Sc5SeS5 in P-1, Hf_Sc defect (site 2 of 3), on 1 of 15 sublattice sites | PET-MAD-S 1.6 (machine-learned potential) | substitution energy 1.44 eV
Rh3Pt in Pm-3m | PBEsol+DMFT | largest lasting moment of a d shell in the paramagnet 0.159 μB | largest instantaneous moment of a d shell 1.318 μB
ordered HfGa0.5Al1.5 in R-3m, neutral Hf_Ga defect, 24-atom supercell | TM | density of states within about 0.4 eV of the Fermi level 0.477 states/eV per atom
diindium pentatelluride in C2/m, 2D form, 1L nanosheet | rVV10 | electron affinity 4.10 eV
Fe2GaSi in P4/mmm | DFT-PBEsol | density of states within about 0.4 eV of the Fermi level 0.842 states/eV per atom | largest spin moment on one atom 0.000 μB
Cd3Hg2S4Te in Imm2 | PET-OMat-S (machine-learned potential) | bulk modulus 47 GPa
Nb3VGa2C2(11-20) in P3m1, slab thickness = 6.1 Å | hybrid DFT (HSE06) | theoretical band gap 0.00 eV
WMoSTe3 in P21/m | hybrid DFT (HSE06) | theoretical band gap 1.11 eV
YZr5Zn6 in Immm, (001) surface, 21.2 Å film | r2SCAN+SOC (remark: doubtful: it includes the strain energy of another functional's geometry) | surface energy 1.80 J/m2
Sr3AlO in Pm-3m | hybrid DFT (HSE06) | Poisson's ratio (Hill average) 0.368 | longitudinal speed of sound in a polycrystal 3.991 km/s | transverse speed of sound in a polycrystal 1.822 km/s | elastic Debye temperature 202.2 K
CdHgMg4S4Se2 in Pm | DFT (r2SCAN) | mean distance from Hg to its 4 nearest neighbours 2.616 Å | mean distance from Cd to its 4 nearest neighbours 2.592 Å
HfMoGa6 in P4/mmm, neutral V_Mo defect, 32-atom supercell | DFT (r2SCAN) | mean outward shift of the defect site's first shell of neighbours -0.051 Å | largest shift of a host atom 0.122 Å
Au3O2 in R-3m | DFT (r2SCAN) | lattice constant a 6.580 Å | lattice constant c 6.602 Å | density 12.53 g/cm³ | mean distance to the nearest neighbour 2.025 Å | mean distance from Au to its 2 nearest neighbours 2.025 Å
BaRhCu2 in R3m | PET-OMat-S (machine-learned potential) | bulk modulus 58 GPa
Cu2ZnI4 in I-42m | PET-MAD-S 1.6 (machine-learned potential) | energy of formation -0.55 eV/atom
Pb2CdTe3(0 0 1) in Immm, slab thickness = 6.6 Å | r2SCAN+rVV10 | surface energy 0.63 J/m2